Computed values

| Formula | Symmetry | Case | Functional | Theoretical electronic band gap [eV] |
|---|---|---|---|---|
| Al1 Sb1 Sn1 Te4 | R3m, no. 160 | with the lattice vectors of ScSnSbTe<sub>4</sub> | HSE06 | 0.15 |
| O12 Se3 Te1 | P2, no. 3 | [001], [010] shear strain component = +1.5% | r²SCAN | 1.64 |
| As1 Ga1 In1 Sb1 | Cc, no. 9 | - | PBEsol | 0.00 |
| Ca<sub>2</sub>BaTe<sub>3</sub> (calcium barium telluride) | P-3m1, no. 164 | - | HSE06 | 2.18 |